Simulation summary

* ordered MnAl0.25Ga0.75Ge [I4mm]: DFT (r2SCAN) net moment 0.82 μB per atom